| Crystal | Space group | System | Method | Remark | Result |
|---|---|---|---|---|---|
| cobaltic chloride | - | neutral V(Co) center in a sheet, calculated in a cell of 32 atoms | HSE06 | - | electron affinity 7.44 eV |
| Cd3Zn3S2Se4 | P3m1 | neutral Cd-on-Zn antisite (next to 3 S and 1 Se), 48-atom cell | SCAN+rVV10 | - | computed widest gap near the Fermi level 1.165 eV; computed gap between filled and empty levels 1.165 eV |
| ordered In0.2Al0.8As0.2Sb0.8 | R3m | (11-20)-oriented surface, 4.3 Å thick film | LDA | - | ionization potential 5.37 eV |
| InBN2 | I-42d | (110) surface, 7.9 Å film | HSE06 | - | computed band gap 1.85 eV |
| rock-salt lead polonide | - | neutral O(i) center, calculated in a cell of 32 atoms | ωB97X | - | computed widest gap near the Fermi level 2.471 eV; computed gap between filled and empty levels 0.000 eV |
| Al4Ta2Ti8C5Cl | Pm | closely spaced dopants | r2SCAN | - | shortest distance between the two Cl atoms 3.082 Å |
| InYGeS4 | P21 | - | rMS-RPBEl | - | computed widest gap near the Fermi level 1.919 eV; computed gap between filled and empty levels 1.919 eV |
| CaSr2BN3 | P4/mmm | (1 1 0)-oriented surface, 10.4 Å thick film | PBEsol | - | electron affinity 1.67 eV |
| Ta-W compound Ta5W2 | R-3m | neutral W(Ta) center (next to 7 Ta and 1 W), calculated in a cell of 28 atoms | r2SCAN | - | density of states within about 0.4 eV of the Fermi level 0.857 states/eV per atom |
| CuNbO3 | R-3 | - | AM05 | doubtful: it includes the strain energy of another functional's geometry | formation energy -1.99 eV per atom |
| lithium barium tantalum oxide LiBa4Ta3O12 | Im-3m | - | HSE06 | - | computed widest gap near the Fermi level 4.452 eV; computed gap between filled and empty levels 4.452 eV |
| yttrium hafnium phosphide Y5HfP6 | C2/m | As(P) center (site 1 of 2), 1/18 substitution | HSE03 | - | density of states within about 0.4 eV of the Fermi level 0.157 states/eV per atom |
| Rh-Ni-Zn compound Rh2NiZn3 | P-3m1 | Ga(Zn) center (next to 1 Ni, 7 Rh and 6 Zn), 1/18 substitution | PBEsol | - | substitution energy -1.04 eV |
| ordered Mg1.5Zn0.5GeO4 | R-3m | - | vdW-DF-C09 | - | formation energy -2.32 eV per atom |
| Mg2Nb16C9 | Cm | far pair | r2SCAN-L | - | density of states within about 0.4 eV of the Fermi level 0.549 states/eV per atom |
| Pt5In | Cmmm | (010) surface, 11.9 Å film | r2SCAN+D3(BJ)+SOC | doubtful: it includes the strain energy of another functional's geometry | surface energy 2.51 J/m² |